{"compound": "amorphous Zn54Ge30W16 oxide", "method": "r2SCAN+rVV10", "remark": "a learned potential made the glass", "mass per unit volume [g/cm³]": 5.444, "Young's modulus [GPa]": 70.0, "mean cationic coordination number ⟨CN⟩": 4.43, "average bond length [angstrom]": 1.895, "formation energy relative to the pure elements [eV atom⁻¹]": -1.81}
{"compound": "amorphous As50Sb20Te30", "method": "r2SCAN+rVV10", "remark": "a learned potential made the glass", "mass per unit volume [g/cm³]": 5.567, "Young's modulus [GPa]": 27.2, "average number of nearest neighbors per atom": 2.78, "formation energy relative to the pure elements [eV atom⁻¹]": 0.0903}
{"compound": "a-Si0.75Y0.25OxNy (N/(N+O) = 0.4)", "method": "r2SCAN+rVV10", "remark": "a learned potential made the glass", "mass per unit volume [g/cm³]": 3.391, "Young's modulus [GPa]": 119, "mean cationic coordination number ⟨CN⟩": 4.52, "average bond length [angstrom]": 1.906, "formation energy relative to the pure elements [eV atom⁻¹]": -2.37}
{"compound": "a-TiO2-Bi2O3-WO3-ZrO2 (14.3 mol% Bi2O3, 8 mol% WO3 and 5.7 mol% ZrO2, balance TiO2)", "method": "r2SCAN+rVV10", "remark": "a learned potential made the glass", "mass per unit volume [g/cm³]": 5.607, "Young's modulus [GPa]": 91.7, "mean cationic coordination number ⟨CN⟩": 5.70, "average bond length [angstrom]": 2.053, "formation energy relative to the pure elements [eV atom⁻¹]": -2.81}
{"compound": "amorphous Cu55Au25La20", "method": "r2SCAN", "remark": "a learned potential made the glass", "mass per unit volume [g/cm³]": 10.13, "average number of nearest neighbors per atom": 11.5, "average bond length [angstrom]": 2.898, "formation energy relative to the pure elements [eV atom⁻¹]": -0.294}
{"compound": "amorphous Ge35Se50Te15", "method": "r2SCAN+rVV10", "remark": "a learned potential made the glass", "mass per unit volume [g/cm³]": 4.585, "Young's modulus [GPa]": 19.5, "average number of nearest neighbors per atom": 2.70, "average bond length [angstrom]": 2.450, "formation energy relative to the pure elements [eV atom⁻¹]": -0.133}
{"compound": "a-Hf0.58Zr0.36Si0.06OxNy (N/(N+O) = 0.5)", "method": "r2SCAN+rVV10", "remark": "a learned potential made the glass", "mass per unit volume [g/cm³]": 8.089, "Young's modulus [GPa]": 163, "mean cationic coordination number ⟨CN⟩": 5.83, "average bond length [angstrom]": 2.134, "formation energy relative to the pure elements [eV atom⁻¹]": -2.63}
{"compound": "a-Al0.76Zr0.18Si0.06O1.62", "method": "r2SCAN+rVV10", "remark": "a learned potential made the glass", "mass per unit volume [g/cm³]": 3.624, "Young's modulus [GPa]": 149, "mean cationic coordination number ⟨CN⟩": 4.86, "average bond length [angstrom]": 1.879, "formation energy relative to the pure elements [eV atom⁻¹]": -3.29}
{"compound": "a-B2O3-Al2O3-CaO (31.6 mol% Al2O3 and 24.6 mol% CaO, balance B2O3)", "method": "r2SCAN+rVV10", "remark": "a learned potential made the glass", "mass per unit volume [g/cm³]": 2.493, "Young's modulus [GPa]": 77.7, "mean cationic coordination number ⟨CN⟩": 4.04, "average bond length [angstrom]": 1.775, "formation energy relative to the pure elements [eV atom⁻¹]": -2.91}
{"compound": "a-In0.9Mg0.1O1.45", "method": "r2SCAN+rVV10", "remark": "a learned potential made the glass", "mass per unit volume [g/cm³]": 6.567, "Young's modulus [GPa]": 111, "mean cationic coordination number ⟨CN⟩": 5.46, "average bond length [angstrom]": 2.144, "formation energy relative to the pure elements [eV atom⁻¹]": -1.87}
{"compound": "a-Sb42Se58", "method": "r2SCAN+rVV10", "remark": "a learned potential made the glass", "mass per unit volume [g/cm³]": 5.234, "Young's modulus [GPa]": 19.7, "average number of nearest neighbors per atom": 2.58, "average bond length [angstrom]": 2.655, "formation energy relative to the pure elements [eV atom⁻¹]": -0.179}
{"compound": "a-Ge5S50Sb27Se18", "method": "r2SCAN+rVV10", "remark": "a learned potential made the glass", "mass per unit volume [g/cm³]": 4.001, "Young's modulus [GPa]": 20.1, "average bond length [angstrom]": 2.451, "formation energy relative to the pure elements [eV atom⁻¹]": -0.142}
{"compound": "a-Ga2O3-Al2O3-ZnO-In2O3 (27.6 mol% ZnO, 22.4 mol% Al2O3 and 5.2 mol% In2O3, balance Ga2O3)", "method": "r2SCAN+rVV10", "remark": "a learned potential made the glass", "mass per unit volume [g/cm³]": 4.797, "Young's modulus [GPa]": 110, "mean cationic coordination number ⟨CN⟩": 4.49, "average bond length [angstrom]": 1.896, "formation energy relative to the pure elements [eV atom⁻¹]": -2.25}
{"compound": "amorphous Ta61Ge39 oxide", "method": "r2SCAN+rVV10", "remark": "a learned potential made the glass", "mass per unit volume [g/cm³]": 6.078, "Young's modulus [GPa]": 76.2, "mean cationic coordination number ⟨CN⟩": 5.06, "average bond length [angstrom]": 1.884, "formation energy relative to the pure elements [eV atom⁻¹]": -2.56}
{"compound": "a-SiOxNy (N/(N+O) = 0.3)", "method": "r2SCAN+rVV10", "remark": "a learned potential made the glass", "mass per unit volume [g/cm³]": 2.453, "Young's modulus [GPa]": 110, "mean cationic coordination number ⟨CN⟩": 3.98, "average bond length [angstrom]": 1.663, "formation energy relative to the pure elements [eV atom⁻¹]": -2.28}
{"compound": "a-Se34Si16Te50", "method": "r2SCAN+rVV10", "remark": "a learned potential made the glass", "mass per unit volume [g/cm³]": 4.644, "Young's modulus [GPa]": 15.8, "average number of nearest neighbors per atom": 2.39, "average bond length [angstrom]": 2.523, "formation energy relative to the pure elements [eV atom⁻¹]": -0.108}
{"compound": "a-La2O3-SrO-ZrO2 (33.3 mol% La2O3 and 24 mol% ZrO2, balance SrO)", "method": "r2SCAN+rVV10", "remark": "a learned potential made the glass", "mass per unit volume [g/cm³]": 5.519, "Young's modulus [GPa]": 72.2, "mean cationic coordination number ⟨CN⟩": 6.13, "average bond length [angstrom]": 2.415, "formation energy relative to the pure elements [eV atom⁻¹]": -3.48}
{"compound": "a-B0.5Y0.32Al0.18O1.5", "method": "r2SCAN+rVV10", "remark": "a learned potential made the glass", "mass per unit volume [g/cm³]": 3.527, "Young's modulus [GPa]": 83.9, "mean cationic coordination number ⟨CN⟩": 4.51, "average bond length [angstrom]": 1.915, "formation energy relative to the pure elements [eV atom⁻¹]": -3.15}
{"compound": "a-S24Se50Si26", "method": "r2SCAN+rVV10", "remark": "a learned potential made the glass", "mass per unit volume [g/cm³]": 2.972, "Young's modulus [GPa]": 12.1, "average number of nearest neighbors per atom": 2.52, "average bond length [angstrom]": 2.244, "formation energy relative to the pure elements [eV atom⁻¹]": -0.380}
{"compound": "a-Si0.94B0.06OxNy (N/(N+O) = 0.45)", "method": "r2SCAN+rVV10", "remark": "a learned potential made the glass", "mass per unit volume [g/cm³]": 2.634, "Young's modulus [GPa]": 145, "mean cationic coordination number ⟨CN⟩": 3.91, "average bond length [angstrom]": 1.674, "formation energy relative to the pure elements [eV atom⁻¹]": -1.98}
{"compound": "Co0.4Fe0.4Hf0.1B0.1 amorphous alloy", "method": "r2SCAN", "remark": "a learned potential made the glass", "mass per unit volume [g/cm³]": 9.139, "average number of nearest neighbors per atom": 12.4, "average bond length [angstrom]": 2.557, "formation energy relative to the pure elements [eV atom⁻¹]": -0.0202}
{"compound": "a-ZnO-SnO2-Ga2O3 (27.9 mol% SnO2 and 11.7 mol% Ga2O3, balance ZnO)", "method": "r2SCAN+rVV10", "remark": "a learned potential made the glass", "mass per unit volume [g/cm³]": 5.803, "Young's modulus [GPa]": 101, "mean cationic coordination number ⟨CN⟩": 4.72, "average bond length [angstrom]": 1.994, "formation energy relative to the pure elements [eV atom⁻¹]": -1.71}
{"compound": "B17Co14Fe62Ni7 amorphous alloy", "method": "r2SCAN", "remark": "a learned potential made the glass", "mass per unit volume [g/cm³]": 7.644, "average number of nearest neighbors per atom": 12.3, "average bond length [angstrom]": 2.475, "formation energy relative to the pure elements [eV atom⁻¹]": 0.0205}
{"compound": "La18Ni72W10 amorphous alloy", "method": "r2SCAN", "remark": "a learned potential made the glass", "mass per unit volume [g/cm³]": 9.297, "average number of nearest neighbors per atom": 11.2, "average bond length [angstrom]": 2.717, "formation energy relative to the pure elements [eV atom⁻¹]": -0.0442}